Computed values

scalar-relativistic Hartree-Fock predicts that a free pair of neutral rhodium and xenon atoms (lowest electronic state found, head-on collision, by centre-of-mass energy) (remark: not checked against measurements) has a distance of closest approach (at 1 eV) of 2.567 Å, a distance of closest approach (at 3 eV) of 2.193 Å, a distance of closest approach (at 10 eV) of 1.828 Å, a distance of closest approach (at 30 eV) of 1.543 Å, a distance of closest approach (at 100 eV) of 1.244 Å and a distance of closest approach (at 300 eV) of 0.989 Å. optB88-vdW//r2SCAN+rVV10 gives HCOOH adsorbed on bare W(110) (1.13 nm² cell) (remark: not checked against measurements) a molecular adsorption energy (negative if bound) of -1.78 eV. one-shot HSE06 on r2SCAN+rVV10 orbitals and geometries predicts that an unsupported 3-cation-layer ZrO2 (101) slab cleaved from the tetragonal P42/nmc phase (indexed on a 3.6 × 3.6 × 5.2 Å cell, with 4 H2O taken up on each face per 45 Å² cell) (remark: not checked against measurements; sensitive to the arrangement of H; the k-mesh can miss a band edge) has an electron affinity (from the bulk band edge, mean of both faces) of 0.84 eV. a collision-limit estimate on ωB97M(2)//PBE0-D3(BJ) predicts that the gas-phase reaction SnCl4(thf) → SnCl4 + THF (thf: tetrahydrofuran) (remark: not checked against measurements) has a log10 of an upper bound on the high-pressure rate constant in s⁻¹ (200 °C) of 12.2.